DFT results

r²SCAN gives Sc4SiTe3 in I4/mmm a field gradient Vzz (Si) of -2.86 ×10²¹ V/m² and a field gradient's asymmetry (Si) of 0.00.

r²SCAN+U gives CsRb2CrO4 in I-42m a site moments (Cr) of 0.78 μB.

r²SCAN gives Ru2AlAs in P4/mmm an electrons per atom (filled shells, Ru 4d) of 7.5, a band centre from the Fermi level (filled shells, Ru 4d) of -2.82 eV, an electrons per atom (filled shells, Al 3p) of 1.9, a band centre from the Fermi level (filled shells, Al 3p) of -4.63 eV, an electrons per atom (filled shells, As 4s) of 1.5 and a band centre from the Fermi level (filled shells, As 4s) of -12.71 eV.

r²SCAN gives AgAlGeS4 in I-4 a bulk over shear modulus of 2.20, a longitudinal sound speed of 4.31 km/s, a transverse sound speed of 2.29 km/s, a mean sound speed of 2.56 km/s, a Debye temperature of 269 K and a minimum lattice thermal conductivity of 0.62 W/(m K).

r²SCAN gives TmNi2Ge2 in I4/mmm (remark: metallic, and in good metals electrons carry most of the heat) a bulk over shear modulus of 2.58, a longitudinal sound speed of 4.70 km/s, a transverse sound speed of 2.37 km/s, a mean sound speed of 2.66 km/s, a Debye temperature of 318 K and a minimum lattice thermal conductivity of 0.84 W/(m K).

r²SCAN gives HgAl2O4 in I-4 a mean electron effective mass of 0.40 m_e.

r²SCAN predicts that Nb2VC2 in C2/m has a colour CIELAB (L*) of 76, a colour CIELAB (a*) of 2, a colour CIELAB (b*) of 1 and a colour CIELAB (C*) of 2.

r²SCAN+U predicts that LiScVF6 in P4_2nm has a formation energy of -3.60 eV/atom.

r²SCAN predicts that Mg3IrPd2 in P4/mmm (remark: metallic, and in good metals electrons carry most of the heat) has a bulk over shear modulus of 2.34, a longitudinal sound speed of 4.67 km/s, a transverse sound speed of 2.44 km/s, a mean sound speed of 2.73 km/s, a Debye temperature of 327 K and a minimum lattice thermal conductivity of 0.86 W/(m K).

GW (G0W0 from r²SCAN) gives BiMgO2F in P4mm a calculated band gap of 4.09 eV.

r²SCAN predicts that TiBi2 in Fddd has a formation energy of -0.16 eV/atom.

r²SCAN gives B-type AlP3O9 in P21/c a shear modulus of 48.1 GPa, a Young's modulus of 115 GPa, a Poisson ratio of 0.19, a density of 2.39 g/cm³, a hydrostatic bulk modulus of 61.3 GPa and a universal anisotropy index of 0.27. In the lab, AlP3O9 (phase not stated) shows a density of 2.78 g/cm³ (298 K).

r²SCAN gives SrAgAu2Al in I-4m2 a nearest neighbours (Ag–Au) of 2.71 Å, a nearest neighbours (Au–Al) of 2.71 Å and a nearest neighbours (Sr–Au) of 3.31 Å.

r²SCAN predicts that HoCu4In in F-43m has a permittivity at 633 nm (ε1) of -21 and a permittivity at 633 nm (ε2) of 40.

r²SCAN gives Al4B6O15 in R3 a bulk over shear modulus of 1.41, a longitudinal sound speed of 8.86 km/s, a transverse sound speed of 5.35 km/s, a mean sound speed of 5.92 km/s, a Debye temperature of 824 K and a minimum lattice thermal conductivity of 2.4 W/(m K).

r²SCAN predicts that HgVF6 in R-3 has an elastic constant (C15) of -8.1 GPa.

HSE06 gives BaPtS6 in P-1 a calculated band gap of 2.31 eV.

r²SCAN predicts that Bi2(SeO4)(TeO3)2 in C2/c has an elastic constant (C46) of -8.8 GPa.

r²SCAN+rVV10 predicts that BaLaCu2Sb2 in P-3m1 has a formation energy of -0.87 eV/atom.

r²SCAN+rVV10 gives C22H29BO4 in P1 a field gradient Vzz (B) of 3.09 ×10²¹ V/m², a field gradient's asymmetry (B) of 0.48, a quadrupole coupling size (B) of 3.03 MHz and a highest NQR line (B) of 1.57 MHz.

r²SCAN predicts that Ti4Al2CO in P-3m1 has a field gradient Vzz (Al) of -4.15 ×10²¹ V/m², a field gradient's asymmetry (Al) of 0.00, a quadrupole coupling size (Al) of 14.7 MHz, a highest NQR line (Al) of 4.41 MHz, a field gradient Vzz (C) of 0.38 ×10²¹ V/m² and a field gradient's asymmetry (C) of 0.00.

r²SCAN predicts that Co2VGa in Fm-3m has an absorption of a small sphere in water (400 to 700 nm) of 6.8 μm²/μm³ and an absorption of a small sphere in water (700 to 1350 nm) of 1.7 μm²/μm³.

r²SCAN predicts that ScZrIn2 in P4/mmm has a mean Bader basin volume (Sc) of 13.9 Å³, a mean Bader basin volume (Zr) of 18.6 Å³ and a mean Bader basin volume (In) of 27.9 Å³.

r²SCAN+rVV10 gives ordered La2AsSe0.75S0.25 in R-3m a band centre from the Fermi level (filled shells, As 4p) of -2.58 eV, an electrons per atom (filled shells, Se 4p) of 4.5, a band centre from the Fermi level (filled shells, Se 4p) of -4.26 eV, an electrons per atom (filled shells, S 3p) of 4.6 and a band centre from the Fermi level (filled shells, S 3p) of -4.38 eV.